Calculated properties

compound; space group; case; theory; remark; result
trimolybdenum silicide; Pm-3n; freestanding (100) thin film (t = 1.16 nm), 9-atomic-layer slab, Mo/Si termination on both surfaces, T = 300 K, transport along the higher-conductivity in-plane <100> direction; PBEsol + non-self-consistent spin-orbit coupling on rescaled r²SCAN geometries; not checked against measurements; "ballistic-limit G/W (chemical potential shift Δμ = -0.2 eV) 12.1 G₀/nm; ballistic-limit G/W (chemical potential shift Δμ = -0.1 eV) 11.8 G₀/nm; ballistic-limit G/W (chemical potential shift Δμ = +0.1 eV) 12.9 G₀/nm; ballistic-limit G/W (chemical potential shift Δμ = +0.2 eV) 13.2 G₀/nm"
gaseous MoCl2(OH); -; name: dichloro(hydroxo)molybdenum; G0W0@ωB97X-D3(BJ)//ωB97X-D3(BJ); not checked against measurements; "E_B of occupied level 13 (numbered from the HOMO, degenerate levels grouped) 13.9 eV; E_B of occupied level 14 (numbered from the HOMO, degenerate levels grouped) 14.0 eV; E_B of occupied level 15 (numbered from the HOMO, degenerate levels grouped) 17.7 eV; E_B of occupied level 16 (numbered from the HOMO, degenerate levels grouped) 24.6 eV; E_B of occupied level 17 (numbered from the HOMO, degenerate levels grouped) 31.3 eV"
Ta2AlC; P63/mmc; Mn interstitial; DFT-r2SCAN; -; "Mn magnetic moment 2.55 Bohr magnetons; V_rel 10.7 Å3; closest Mn-Al contact 2.28 angstrom; closest Mn-Ta contact 2.62 angstrom"
zinc-blende ZnTe; -; Zn vacancy adjacent to Al substituting for Zn, charge -1, Cs symmetry, atom: the defect's Al, with 4 Te as neighbours; DFT-r2SCAN; -; "largest principal self-force constant with all other atoms frozen 9.39 eV/Å²; second-largest eigenvalue of the single-atom Hessian (all other atoms frozen) 7.47 eV/Å²; lowest eigenvalue of the single-atom Hessian (all other atoms frozen) 7.35 eV/Å²"
amorphous Ga-Zn oxide (Ga:Zn = 5:1); -; O atom (bonded to 3 Ga at 1.84 to 1.99 Å) (the higher in coupling of 2 such), defect-free, quenched sample 5; r²SCAN with semicore states; "such values missed their lab check; a learned potential made the glass; the sign means little, as η is near 1"; nuclear quadrupole coupling constant C_Q of ¹⁷O 4.23 MHz
bixbyite In2O3; Ia-3; Ga on In's site next to interstitial F, charge 0, spin 1/2, on the In site with 6 O at a mean 2.18 Å, about C1 symmetry, nucleus: Ga with 6 O at 1.93 to 2.12 Å, part of the defect, 1.95 Å from the atom with the most spin; PBEsol on HSE06 geometries; -; "e²qQ/h for ⁶⁹Ga -21.8 MHz; atomic spin population (Voronoi partitioning) -0.006 electrons"
niobium disilicide; P6222; C40-type structure, tensile axis [0001], uniaxial stress state; DFT-r2SCAN; -; lateral strain normal to both the tensile axis and [2-1-10] at 15% elongation -2.2 %
copper dialuminide; I4/mcm; F atoms dispersed at random in the lattice interstices, 11.9 for every 100 atomic sites of the perfect crystal; DFT-PBEsol; a cell changed shape, which a film might not allow; Fermi-level DOS per atom 0.26 states/(eV atom)